Sr2Pd3GaAl4 (P-4m2); r²SCAN; bulk modulus K: 80 GPa
orthorhombic La3Pd2Pt2Ge4 (Immm); r²SCAN; platinum 5d occupation number per atom: 9.0; occupied Pt 5d band center relative to the Fermi level: -3.52 eV; germanium 4s occupation number per atom: 1.4; occupied Ge 4s band center relative to the Fermi level: -8.88 eV; germanium 4p occupation number per atom: 2.9; occupied Ge 4p band center relative to the Fermi level: -2.94 eV
orthorhombic C12H17ClN3O6 (Fdd2); r2SCAN+rVV10; electron effective mass along c: 5.1 m_0; me* along a: 7.4 m_0; electron effective mass along b: 32 m_0
orthorhombic PbSbO2At (Cmcm); r²SCAN; electron effective mass: 0.35 m_0
monoclinic C3H9Br2N (P21/c); r2SCAN+rVV10 shifted to the HSE06 gap; refractive index in the long-wavelength limit: 1.68; electronic contribution to the dielectric constant: 2.82; real part of the complex refractive index at 589 nm: 1.70; birefringence Δn at long wavelengths: 0.092; refractive-index anisotropy at 589 nm: 0.101; constringence: 42
monoclinic Y2TeO6 (P21/c); r²SCAN; VB1–VB2 splitting: 0.00 eV
Gd3Zn11 (Immm); r²SCAN (remark: metallic, and in good metals electrons carry most of the heat); bulk-to-shear modulus ratio: 2.06; longitudinal speed of sound: 4.11 km s⁻¹; S-wave velocity VS: 2.23 km s⁻¹; mean sound velocity vm: 2.49 km s⁻¹; characteristic Debye temperature Θ: 285 K; minimum lattice contribution to the thermal conductivity: 0.70 W/mK
monoclinic Cs(NH3)OH (P21/c); r2SCAN+rVV10; average QTAIM charge of Cs: 0.86 e; average QTAIM charge of O: -1.35 e; average QTAIM charge of N: -1.30 e; average QTAIM charge of H: 0.45 e
monoclinic Pd2IrTe4 (C2/m); r²SCAN; plasma energy ħω_p: 3.70 eV; rms band velocity at the Fermi level: 5.02 ×10⁵ m/s; bulk resistivity × electron mean free path: 19.2 ×10⁻¹⁶ Ω m²; minimum plasma energy ħω_p: 3.24 eV; maximum Drude plasma frequency: 4.00 eV; resistivity × MFP along the best axis: 16.1 ×10⁻¹⁶ Ω m²
tetragonal YZrSn (P4/nmm); r²SCAN; real permittivity ε′ at 633 nm: 7.5; ε″(633 nm): 18
C10H10F4N3NbO (Cc); r2SCAN+rVV10 shifted to the HSE06 gap; refractive index n along [010] at λ = 589 nm: 1.79; principal refractive index at 589 nm (axis nearly normal to the ab plane): 1.83; principal refractive index at 589 nm (8° from a): 2.02
triclinic C9H13Cl2CuN3 (P-1); HSE06; calculated minimum vertical gap between the valence and conduction bands: 3.28 eV
monoclinic Y5ZrSb6 (C2/m); r2SCAN+rVV10; unscreened free-electron (Drude) plasma energy: 3.02 eV; lowest of the three principal unscreened plasma energies: 2.90 eV; lowest plasmon frequency: 15.29 eV; percentage of solar radiation absorbed by an opaque slab: 59 %; daylight transmission at 10 nm thickness: 32 %; spectral extent of optical hyperbolicity: 0.00 eV
ZrRhIrPt (Pmmm); r²SCAN; average QTAIM charge of Zr: 1.85 e; average QTAIM charge of Rh: -0.36 e; average QTAIM charge of Ir: -0.70 e; average QTAIM charge of Pt: -0.79 e
monoclinic CsMnPO3F3 (P21); r2SCAN+U; convex hull distance ΔE_hull: 0.0 meV/atom; ρ_calc: 3.77 g/cm3
orthorhombic BaGa (Pnma); r²SCAN; density of electronic states at εF: 0.42 per eV per atom
tetragonal Y2Pt4ZnSn3 (P-4m2), tin-119 Mössbauer spectra; r²SCAN; mean isomer shift δ with respect to CaSnO3 or SnO2: 1.46 mm/s
RbNaNpCl5 (C2/c); r2SCAN+rVV10; NV (300 K): 4e+20 cm⁻³; splitting between the top valence band and the next same-spin band: 0.00 eV; energy spacing ΔE between the α- and β-spin valence-band tops: 2.89 eV
monoclinic Mn2Sb3O6Cl (P2/c); r2SCAN+U+rVV10; in-plane me*: 0.62 m_0; electron density-of-states effective mass: 0.93 m_0; effective DOS Nc (T = 300 K): 2.3e+19 cm⁻³; energy offset of the next same-spin conduction band: 0.09 eV; mh: 6.0 m_0; effective mass of holes within the layers: 9.0 m_0
monoclinic BaPt2BiSb (P21/m); r2SCAN+rVV10; Bi quadrupolar coupling constant CQ (absolute value): 370 MHz; highest nuclear quadrupole resonance frequency of bismuth: 61.2 MHz; electric field gradient Vzz at Sb: 3.06 ×10²¹ V/m²; antimony electric field gradient (EFG) asymmetry parameter: 0.86; Sb quadrupolar coupling constant CQ (absolute value): 40.2 MHz; highest nuclear quadrupole resonance frequency of antimony: 10.9 MHz
orthorhombic TaFeB2 (Pnma); r²SCAN; Fe spin moment magnitude (with SOC): 2.07 μB
orthorhombic VRh2Pt3 (Fddd); r²SCAN; Curie point Tc: 177 K; TMF: 196 K; paramagnetic Curie temperature θp: 196 K; magnon bandwidth: 120 meV
trigonal WMo3Fe8 (P3m1); r²SCAN; avg. Bader vol. (W): 16.8 Å3; avg. Bader vol. (Mo): 15.5 Å3; avg. Bader vol. (Fe): 11.6 Å3
orthorhombic Sc11Ni4In9 (Cmmm); r²SCAN; mean atomic volume: 20.0 Å³/atom
monoclinic Na5InGe2 (P21/m); r²SCAN; calculated Eg: 0.30 eV
LuSeF (Pnma); r²SCAN; convex hull distance ΔE_hull: 0.0 meV/atom; atomisation energy per atom: 5.70 eV per atom; ρ_calc: 7.46 g/cm3
Bi2Cu4S5 (R-3m); r²SCAN; Bi 6s partial density of states at the Fermi level per eV per Bi atom: 0.011; Bi 6p partial density of states at the Fermi level per eV per Bi atom: 0.22; Cu 3d partial density of states at the Fermi level per eV per Cu atom: 0.40; S 3p partial density of states at the Fermi level per eV per S atom: 0.36
tetragonal Au5Zn (P4/mmm); r²SCAN; real permittivity ε′ at 633 nm: -15; ε″(633 nm): 3.1
orthorhombic FrNiCoF6 (Imma); r2SCAN+U; nickel site moment: -1.71 μB; cobalt site moment: 3.13 μB
SrAgZn (Pnma); r²SCAN; ε″ (interband, 0.5 eV): 73; ε″ (interband, 0.75 eV): 42; ε″ (interband, 1 eV): 23; ε″ (interband, 1.25 eV): 18; ε″ (interband, 1.5 eV): 19; ε″ (interband, 2 eV): 15
rhombohedral SrY3(BO3)4 (R32); HSE06; calculated Eg (one spin channel): 6.72 eV
orthorhombic In5Te3 (Cmcm); r2SCAN+rVV10; L* value: 82; a* value: -1; color parameter b*: -2; colour coordinate C* (CIELAB): 2